Simulation summary

Ti2TaO3 (space group No. 123) by DFT (r2SCAN) → magnetic moment 0.0 μB per atom